Calculations on vacancy-ordered double perovskite cesium hexachlorostannate(IV) with HSE06 hybrid DFT yield a theoretical E_g of 3.78 eV. Experiment gives it a band gap of 3.9 eV (vacancy-ordered double perovskite).

With the learned potential PET-MAD, at its own relaxed structure and not DFT's, we obtain for potassium strontium oxide (K₂SrO₄) in No. 115 a volume per atom (ML potential) of 16.00 Å³ per atom, a formation energy calculated with a machine-learned force field (MLFF) of -1.467 eV per atom and an energy relative to competing phases (MLIP) of 187 meV atom⁻¹.

Calculations on platinum telluride (PtTe) in No. 166 with r2SCAN+rVV10 yield a density of 11.01 g cm⁻³, an energy relative to the most stable decomposition products of 38 meV atom⁻¹, a cohesive energy of 4.60 eV per atom and a Fermi-level density of states of 0.49 per eV per atom.

With r2SCAN+rVV10, we obtain for HgPt(CN)₂ in No. 70 a V/N of 16.7 Å³ per atom.

With r2SCAN+rVV10 with independent particles and HSE06's gap, we obtain for pyrargyrite silver orthothioantimonite in No. 161 (gap: HSE06, wavelength: 589, thickness: 500) an independent-particle electronic dielectric constant of 8.21.

Calculations on Na2Li2CaP2 in R-3m with HSE06 hybrid DFT yield a theoretical smallest direct gap of 2.07 eV.

Calculations on Cd₅S₄Cl₂ in No. 8 with r2SCAN+rVV10 yield a theoretical smallest direct gap of 1.88 eV.

Calculations on scandium beryllium carbide (Sc₂Be₃C₃) in No. 194 with DFT (PBE) yield a net spin moment of 0.00 μB per atom.